r²SCAN+U run on Co3NiMgO8 (R-3m, No. 166) finished: vibrational free energy at 50 K = 77 meV per atom, vibrational free energy at 100 K = 76 meV per atom, vibrational free energy at 200 K = 70 meV per atom, vibrational free energy at 298 K = 59 meV per atom, vibrational free energy at 600 K = -12 meV per atom, vibrational free energy at 1000 K = -160 meV per atom
r2SCAN meta-GGA run on CaHfS3 (Pnma) finished: shortest Hf–S bond length = 2.53 angstrom, shortest Ca–S bond length = 2.81 angstrom